Simulation summary

| formula | case | functional | remark | log10 of the ratio of the uptake rate on W(110) to that on Si3N4 at 250 °C | log10 of the ratio of the uptake rate on W(110) to that on Si3N4 at 350 °C |
|---|---|---|---|---|---|
| bare W(110) versus amorphous Si3N4 with 4.3 NH2 and 4.3 NH per nm² | initial uptake of Hf(NO3)4 after the inhibitor bis(dimethylamino)dimethylsilane (100 Pa; a layer with a one-molecule gap in each cell wherever it stays), precursor pressure of 10 Pa | transition-state theory on rev-vdW-DF2//r²SCAN+rVV10 (no better than guessing on published processes) | this method missed its lab check on sticking probabilities; first steps on ideal surfaces, not a film's selectivity; one patch of a glass that a learned potential made; the slab has a lower form; this approach missed its lab check on selectivity; uptake on Si3N4 may be too high; uptake on W(110) may be too high | 2.7 | 3.4 |